Simulation summary

According to MACE-MPA-0 (machine-learned potential), LaHfPd2Ga2 (space group P-3m1) has a Hill shear modulus of 35.37 GPa, a Young's modulus (Voigt–Reuss–Hill average) of 93.24 GPa, an elastic stiffness c11 of 176.0 GPa, an elastic stiffness c12 of 88.84 GPa, an elastic stiffness c13 of 49.87 GPa and an elastic stiffness c33 of 95.71 GPa.